r²SCAN+U gives Cu2NiF8 (space group P21/c) a ΔEf of -1.8 eV atom⁻¹.